Calculated properties

[r2SCAN+rVV10] orthorhombic CsCuBr3 (001) (C222_1), a half-occupied layer of CsBr termination above Br: surface energy σ = 0.29 J m-2
[r2SCAN+rVV10] triclinic C6H12Ga4O18P6 (010) (P-1), Ga termination above O: surface energy σ = 0.81 J m-2